Simulation summary

A surface Ir atom (bonded to 9 Ir, and to 2 C and Ir of the adsorbate; 0.3 Å above the adsorbate-free surface's top heavy atom) beside intact adsorbed (1,3-cyclohexadiene)(methylcyclopentadienyl)iridium on uncovered (111) face of iridium (θ = 0.98 nm⁻²) was studied in r2SCAN+rVV10 (remark: partly dissociated, with a bond stretched by over 18%), where its shortest bond length Ir-Ir equals 2.69 Å, its longest bond length Ir-Ir equals 2.98 Å, its shortest bond length Ir-C (to the adsorbate) equals 2.28 Å, its longest bond length Ir-C (to the adsorbate) equals 2.34 Å and its bond length Ir-Ir (to the adsorbate) equals 2.84 Å.